Calculated properties

CaAu5 (F-43m), neutral Ca vacancy, 24-atom cell, Ca-rich | r2SCAN | defect formation enthalpy ΔHf 3.32 eV
zinc blende GaP (F-43m), neutral missing Ga atom, supercell of 32 atoms, under gallium-rich conditions | PBEsol+D3 (remark: doubtful: it includes the strain energy of another functional's geometry) | defect formation enthalpy ΔHf 4.40 eV
HgCd3S3Se (P3m1), neutral Cd self-interstitial, 32-atom cell, chemical potentials of the pure elements | MACE-MPA-0+D3(BJ) (machine-learned potential) | defect formation enthalpy ΔHf 0.95 eV
C (Fd-3m), neutral C vacancy, 54-atom cell, from the pure elements | PW91 (remark: doubtful: it includes the strain energy of another functional's geometry) | defect formation enthalpy ΔHf 6.03 eV [measured: C (graphite, P63/mmc): vacancy formation energy 7 eV]
A15 Nb3Ga, neutral missing Nb atom, supercell of 32 atoms, under niobium-rich conditions | PBE | defect formation enthalpy ΔHf 1.83 eV
TiTaSi2 (P-6m2), neutral missing Ti atom, 36-atom cell, chemical potentials of the pure elements | r2SCAN | defect formation enthalpy ΔHf 2.99 eV
skutterudite FeSb3, neutral missing Sb atom, supercell of 32 atoms, under iron-rich conditions | PET-OMat-S (machine-learned potential) | defect formation enthalpy ΔHf 2.13 eV
Cd3ZnS2Se2 (R3m), neutral Zn-on-Cd antisite (site 1 of 3), 32-atom cell, chemical potentials of the pure elements | PBE (remark: doubtful: it includes the strain energy of another functional's geometry) | defect formation enthalpy ΔHf -0.31 eV
MnO (R-3m), neutral O vacancy, 28-atom cell, Mn-rich | vdW-DF (remark: doubtful: it includes the strain energy of another functional's geometry) | defect formation enthalpy ΔHf 0.94 eV
CaZrCo4Si4 (C2/m), neutral missing Si atom (site 1 of 2), 30-atom cell, chemical potentials of the pure elements | r2SCAN (remark: doubtful: it includes the strain energy of another functional's geometry) | defect formation enthalpy ΔHf 3.86 eV
Ga5Al3As8 (P3m1), neutral As-on-Ga antisite (site 2 of 5), 48-atom cell, chemical potentials of the pure elements | PBE | defect formation enthalpy ΔHf 1.84 eV
InGa3AlP5 (R3m), neutral In-on-P antisite (site 3 of 5), 40-atom cell, chemical potentials of the pure elements | r2SCAN+D3(BJ)-ATM (remark: doubtful: it includes the strain energy of another functional's geometry) | defect formation enthalpy ΔHf 3.72 eV
In4TeSe2S (R3m), neutral missing Te atom, 32-atom cell, chemical potentials of the pure elements | PBE+D3(BJ) | defect formation enthalpy ΔHf 1.49 eV
WMoC2 (Pmm2), neutral missing Mo atom, 32-atom cell, chemical potentials of the pure elements | PBEsol | defect formation enthalpy ΔHf 6.55 eV
WMo3S3Te5 (Cm), neutral missing Mo atom (site 1 of 3), 24-atom cell, chemical potentials of the pure elements | rVV10 | defect formation enthalpy ΔHf 3.27 eV
TaNb2N3 (P-6m2), neutral Nb-on-Ta antisite, 24-atom cell, chemical potentials of the pure elements | PET-MAD-S 1.6 (machine-learned potential) | defect formation enthalpy ΔHf -0.05 eV